DFT results

Crystal, Symmetry, Method, Remark, Result
Ti₄CoPd₁₁, Amm2, DFT (PBEsol), -, shear modulus 92 GPa; elastic modulus 241 GPa
RaTiF₆, F4̄3m, DFT (PBEsol), -, shear modulus 5 GPa; elastic modulus 14 GPa
Hf₄Zr₃N, Pm, r2SCAN meta-GGA, -, mean atomic volume 20.1 Å^3/atom
Y₂TaTe₅, P6₃/mmc, r²SCAN+rVV10, the magnetic order is undecided, magnetic moment per atom 0.12 μB per atom
Ba₇Zr₃P₄, R3̄, "the learned potential PET-MAD, at its own relaxed structure and not DFT's", -, MLIP-relaxed volume 38.60 Å^3/atom; MLIP formation energy (MLIP-relaxed structures) -0.646 eV/atom; ΔE_MLIP vs. competing phases (all phases MLIP-relaxed) 330 meV/atom
Li₂₂Cu₄O₁₃, C2/m, r2SCAN meta-GGA, -, shear modulus 60 GPa; elastic modulus 147 GPa
Ca₃ScAlSb₄, Cmc2₁, r2SCAN meta-GGA, -, crystal density 4.35 g/cc; E_compound − E_competing phases 59 meV/atom; cohesive energy per atom 3.66 eV/atom
YCoSn, Pnma, r2SCAN meta-GGA, -, magnetic moment per atom 0.00 μB per atom
Ca₃ZrSe₄, P3m1, r²SCAN+rVV10, -, E_form -2.03 eV/atom
TiTa₁₅Fe₃₂Al₁₆, Im3̄m, r2SCAN meta-GGA, -, shear modulus 156 GPa; elastic modulus 384 GPa
BiW₂O₇, P1̄, r²SCAN+U, -, crystal density 8.60 g/cc; E_compound − E_competing phases 32 meV/atom
MgSO₄·4H₂O, P1, r²SCAN+rVV10, -, shear modulus 16 GPa; elastic modulus 41 GPa
MnFeH2, P4/mmm, DFT (PBEsol), -, crystal density 7.79 g/cc; E_compound − E_competing phases 29 meV/atom; N(EF) 0.63 per eV per atom
Rh3SbTe5, Cm, r²SCAN+rVV10, -, crystal density 8.37 g/cc; E_compound − E_competing phases 54 meV/atom; cohesive energy per atom 4.10 eV/atom; N(EF) 0.40 per eV per atom
Cs₂RbIn₆, P4/mmm, r2SCAN meta-GGA, -, crystal density 4.32 g/cc; E_compound − E_competing phases 50 meV/atom; cohesive energy per atom 2.07 eV/atom; N(EF) 0.27 per eV per atom
Pt2CrTiO6, Pm, r²SCAN+U, -, E_form -1.83 eV/atom
Ca₅P₃(001) surface, C2/m, r²SCAN+rVV10, -, E_surf 0.85 J m⁻²
MnFe₄N₅, I4̄m2, DFT (PBEsol), -, magnetic moment per atom 0.00 μB per atom
HgNiSe2, I4/mcm, r²SCAN+rVV10, -, site magnetic moment (max.) 0.67 Bohr magnetons; net magnetization 0.00 T; magnitude of the spin polarisation P at the Fermi energy 0.00 %; energetic preference for ferromagnetism over the lowest-lying alternative ordering -9 meV per magnetic atom
Ba₃ScRhBi₄, C2/m, r2SCAN meta-GGA, -, crystal density 7.20 g/cc; E_compound − E_competing phases 135 meV/atom; cohesive energy per atom 3.61 eV/atom; N(EF) 0.40 per eV per atom
Mn₂FeB₆, P6₃/mmc, r2SCAN meta-GGA, the magnetic order is undecided, site magnetic moment (max.) 0.50 Bohr magnetons; net magnetization 0.00 T; magnitude of the spin polarisation P at the Fermi energy 0.00 %; energetic preference for ferromagnetism over the lowest-lying alternative ordering -3 meV per magnetic atom
MgSb₂SiTe₆, R3̄, r²SCAN+rVV10, -, crystal density 5.65 g/cc; E_compound − E_competing phases 37 meV/atom; cohesive energy per atom 3.00 eV/atom; N(EF) 0.34 per eV per atom
Hg₂Cd₃Se₅, P3m1, r²SCAN+rVV10, -, magnetic moment per atom 0.00 μB per atom
Mo2Te3Se, P3m1, r²SCAN+rVV10, -, mean atomic volume 24.3 Å^3/atom
hexagonal FeNiGe, -, r2SCAN meta-GGA, -, shear modulus 52 GPa; elastic modulus 142 GPa
HfTi₃N, Pmn2₁, r2SCAN meta-GGA, -, E_form -0.84 eV/atom
MnCo₂As, I4̄m2, r2SCAN meta-GGA, -, magnetic moment per atom 1.82 μB per atom
Tb₂ScGe₂, P4/mbm, r2SCAN meta-GGA, -, crystal density 7.35 g/cc; E_compound − E_competing phases 25 meV/atom; N(EF) 0.57 per eV per atom
Cr₂InAs₃, Pmm2, r²SCAN+rVV10, -, magnetic moment per atom 0.00 μB per atom
Mn(N2H4)(SO4), Pccn, r2SCAN meta-GGA, -, magnetic moment per atom 0.00 μB per atom
LaFeSnO₅, Pc, r²SCAN+U+rVV10, -, site magnetic moment (max.) 3.97 Bohr magnetons; net magnetization 0.00 T; energetic preference for ferromagnetism over the lowest-lying alternative ordering -83 meV per magnetic atom
Sn₂MoO₄, P4₂/m, r²SCAN+rVV10, -, crystal density 6.20 g/cc; E_compound − E_competing phases 44 meV/atom; cohesive energy per atom 5.19 eV/atom